## Mg2Pt3Pd8 (P-1), neutral Pd vacancy (next to 2 Mg, 8 Pd and 2 Pt), 26-atom cell, from the pure elements
r2SCAN results
ΔE_f: 1.18 eV

## monoclinic CeRuSn (C2/m), (001) surface, slab thickness = 14.4 Å
PBEsol results
work function φ: 4.16 eV

## trigonal Ba3Ti2MnO9 (P-3m1), neutral Ba vacancy (V_Ba) (site 2 of 2), supercell size: 30 atoms, reference: pure elements
r2SCAN+rVV10 results
remark: doubtful: it includes the strain energy of another functional's geometry
ΔE_f: 9.91 eV

## rhombohedral FrKI2 (R-3m), (11-20) surface, slab thickness = 13.0 Å
HSE06 results
specific surface energy: 0.14 J m-2

## WMn2 (Fd-3m), Cr substituting for Mn, 1 in 16
PBEsol results
N(E) within ~0.4 eV of E_F: 1.282 states/eV per atom

## Cd3Zn5Te8 (R3m), neutral Te vacancy (site 1 of 8), 48-atom cell
HSE06 results
theoretical widest band gap in the vicinity of the Fermi level: 1.706 eV
theoretical ε(lowest unoccupied) − ε(highest occupied): 1.706 eV

## rhombohedral K3Na3AsP2H3 (R3)
PBEsol results
formation energy from the elements: -0.32 eV/atom

## monoclinic Cu2HgGeSSe3 (Cm), (010) surface, slab thickness = 8.0 Å
LDA results
remark: doubtful: it includes the strain energy of another functional's geometry
specific surface energy: 0.63 J m-2

## trigonal HfTa2NbN4 (P3m1), (11-20) surface, slab thickness = 7.5 Å
PET-OMat-S (machine-learned potential) results
specific surface energy: 2.12 J m-2

## CaLa2SnO6 (R-3)
PBEsol results
theoretical widest band gap in the vicinity of the Fermi level: 4.051 eV
theoretical ε(lowest unoccupied) − ε(highest occupied): 4.051 eV

## tetragonal Ba4Ga (I4/m), (001) surface, slab thickness = 12.5 Å
WC results
work function φ: 2.43 eV

## γ-Mg2GeO4, substitutional Si impurity at the O site (Si_O), 1-in-32 replacement
rVV10 results
remark: doubtful: it includes the strain energy of another functional's geometry
substitutional energy: 9.47 eV